We ran r²SCAN on a (010) slab of SrLaCdNbO$_6$ (No. 4) and found that its surface energy γ is 1.16 J/m².
We ran r²SCAN on a (103) slab of Mg$_{15}$BeO$_{16}$ (No. 137) (remark: perhaps lowered by a distortion) and found that its surface energy γ is 0.74 J/m².
When a (100) slab of MgMo$_2$O$_6$ (No. 136) is calculated with r²SCAN+rVV10, the surface energy γ is 1.16 J/m².
When a (111) slab of Hf$_2$ReIr (No. 225) is calculated with r²SCAN, the surface energy γ is 2.97 J/m².
When the (100) surface of LaDyO3 (Pnma) is calculated with r²SCAN, the surface energy γ is 1.10 J/m².
We ran r²SCAN+rVV10 on a (010) slab of In$_7$SiCAs$_7$S$_{32}$ (No. 1) and found that its surface energy γ is 0.37 J/m².
When a (001) slab of CuNi$_{40}$IrTe$_{32}$ (No. 6) is calculated with r²SCAN, the surface energy γ is 0.15 J/m².
When the (011) surface of Cs8Pb7HgBr24 (P-1) is calculated with r²SCAN+rVV10, the surface energy γ is 0.23 J/m².
We ran r²SCAN+rVV10 on a (02-21) slab of ordered ScTe$_{0.5}$S$_{0.5}$ (No. 160) and found that its surface energy γ is 1.08 J/m².
When a (101) slab of Ba$_{15}$GdMgSc$_{15}$O$_{40}$ (No. 1) is calculated with r²SCAN, the surface energy γ is 1.04 J/m².
When a (113) slab of ordered Hf$_{0.5}$Zr$_{0.5}$OsIrAl (No. 115) is calculated with r²SCAN, the surface energy γ is 2.74 J/m².
We ran r²SCAN on a (211) slab of ordered Ba$_{1.5}$Sr$_{0.5}$CaMoO$_6$ (No. 115) and found that its surface energy γ is 1.06 J/m².
When a (001) slab of Sr$_{16}$Bi$_7$PdPtSc$_7$O$_{48}$ (No. 1) is calculated with r²SCAN, the surface energy γ is 1.14 J/m².
When the (11-20) surface of Ti2TaO2N (P3121) is calculated with r²SCAN, the surface energy γ is 2.21 J/m².
When a (10-2) slab of SrCaMgTeO$_6$ (No. 7) is calculated with r²SCAN, the surface energy γ is 1.44 J/m².
We ran r²SCAN on a (001) slab of RbCu$_2$PaS$_4$ (No. 63) (remark: may be polar) and found that its surface energy γ is 0.49 J/m².
We ran r²SCAN on a (021) slab of LaMg$_2$Ru (No. 63) and found that its surface energy γ is 0.82 J/m².
We ran r²SCAN on a (01-12) slab of KIrSeS (No. 164) and found that its surface energy γ is 0.61 J/m².
When the (010) surface of Ta4NbRe5 (Pm) is calculated with r²SCAN, the surface energy γ is 3.05 J/m².
When a (331) slab of PbIr$_2$S$_4$ (No. 227) is calculated with r²SCAN (remark: may be polar), the surface energy γ is 0.62 J/m².
We ran r²SCAN on a (10-1) slab of ZnGaAl$_2$SiN$_5$ (No. 4) and found that its surface energy γ is 2.20 J/m².
We ran r²SCAN on a (011) slab of CuP$_{15}$ (No. 14) and found that its surface energy γ is 0.10 J/m².
When a (102) slab of ordered InSb$_{0.5}$P$_{0.5}$ (No. 122) is calculated with r²SCAN+rVV10, the surface energy γ is 0.67 J/m².
We ran r²SCAN+rVV10 on a (331) slab of D03 TaW$_3$ and found that its surface energy γ is 4.03 J/m².
We ran r²SCAN on a (001) slab of Hf$_3$Si$_4$Se (No. 119) and found that its surface energy γ is 0.22 J/m².
When the (100) surface of BeAl2SnN4 (Pmc21) is calculated with r²SCAN, the surface energy γ is 2.18 J/m².
When the (10-12) surface of PdAuBi (P63/mmc) is calculated with r²SCAN+rVV10, the surface energy γ is 0.65 J/m².
We ran r²SCAN on a (02-21) slab of lanthanum yttrium oxide (No. 148) and found that its surface energy γ is 0.85 J/m².
We ran r²SCAN on a (010) slab of Li$_3$CuHgZnSnSiS$_8$ (No. 1) and found that its surface energy γ is 0.25 J/m².
We ran r²SCAN+rVV10 on a (110) slab of ordered Ba$_{0.25}$Sr$_{0.75}$Te$_{0.5}$Se$_{0.5}$ (No. 129) and found that its surface energy γ is 0.42 J/m².
When the (100) surface of Sc3AsS3 (I4132) is calculated with r²SCAN, the surface energy γ is 0.59 J/m².
When a (130) slab of Y$_2$NiN (No. 63) (spin-restricted) is calculated with r²SCAN, the surface energy γ is 1.46 J/m².